Simulation summary

Compound	Symmetry	System	Functional	Result	measured
NiC6Bi2	R-3m	-	r²SCAN+rVV10	ρ 6.39 g cm⁻³; energy relative to the most stable decomposition products 67 meV per atom; crystal binding energy relative to isolated atoms 6.19 eV per atom; electronic density of states at the Fermi level N(EF) 0.14 per eV per atom	-
LiSrScF6	P-31c	-	r2SCAN meta-GGA	ρ 3.33 g cm⁻³; energy relative to the most stable decomposition products 28 meV per atom; crystal binding energy relative to isolated atoms 5.41 eV per atom	-
Fe3CuSb12	R-3	-	r2SCAN meta-GGA	ρ 7.30 g cm⁻³; energy relative to the most stable decomposition products 47 meV per atom; crystal binding energy relative to isolated atoms 2.98 eV per atom; electronic density of states at the Fermi level N(EF) 0.06 per eV per atom	-
Ba2CrRuO6	Fm-3m	-	r2SCAN meta-GGA	ρ 6.93 g cm⁻³; energy relative to the most stable decomposition products 37 meV per atom; crystal binding energy relative to isolated atoms 5.47 eV per atom	-
Sr2Fe2O5	Ima2	-	r²SCAN+U+rVV10	ρ 5.03 g cm⁻³; energy relative to the most stable decomposition products -17 meV per atom	-
CaCdPb	P63mc	-	DFT (PBE)	ρ 6.93 g cm⁻³; energy relative to the most stable decomposition products -27 meV per atom; crystal binding energy relative to isolated atoms 2.27 eV per atom; electronic density of states at the Fermi level N(EF) 0.19 per eV per atom	-
Rh2VGe	I4/mmm	-	DFT (PBE)	ρ 9.83 g cm⁻³; energy relative to the most stable decomposition products -10 meV per atom; crystal binding energy relative to isolated atoms 5.62 eV per atom; electronic density of states at the Fermi level N(EF) 0.85 per eV per atom	-
ScMoF6	Fm-3m	-	r2SCAN meta-GGA	ρ 3.17 g cm⁻³; energy relative to the most stable decomposition products 6 meV per atom; crystal binding energy relative to isolated atoms 5.29 eV per atom	-
K2NiO3	Imma	-	r²SCAN+U	ρ 3.63 g cm⁻³	-
Li2TiO3	Cmcm	-	DFT (PBE)	ρ 2.85 g cm⁻³; crystal binding energy relative to isolated atoms 5.60 eV per atom	Li2TiO3 (C2/c): density = 3418 kg/m³
ordered Mg0.25Zn0.75Se	P-4m2	-	r2SCAN meta-GGA	ρ 4.72 g cm⁻³; energy relative to the most stable decomposition products 11 meV per atom; crystal binding energy relative to isolated atoms 3.03 eV per atom	-
ZnCr2O2Cl4	Cm	-	r2SCAN meta-GGA	ρ 3.10 g cm⁻³; energy relative to the most stable decomposition products 19 meV per atom; crystal binding energy relative to isolated atoms 3.94 eV per atom	-
Rb3Cu2Ti2Cl13	Pmm2	-	r²SCAN+rVV10	ρ 3.14 g cm⁻³; energy relative to the most stable decomposition products 19 meV per atom; crystal binding energy relative to isolated atoms 3.71 eV per atom	-
Ca3Mn2Ni7	R-3m	-	r2SCAN meta-GGA	ρ 5.89 g cm⁻³; energy relative to the most stable decomposition products 33 meV per atom; crystal binding energy relative to isolated atoms 3.92 eV per atom; electronic density of states at the Fermi level N(EF) 0.67 per eV per atom	-
CrReB	Cmc21	-	r2SCAN meta-GGA	ρ 13.23 g cm⁻³; crystal binding energy relative to isolated atoms 6.02 eV per atom; electronic density of states at the Fermi level N(EF) 0.651 per eV per atom	-
TaPt2	I4/mmm	without spin polarization	DFT (PBE)	ρ 19.19 g cm⁻³; crystal binding energy relative to isolated atoms 7.15 eV per atom; electronic density of states at the Fermi level N(EF) 0.42 per eV per atom	-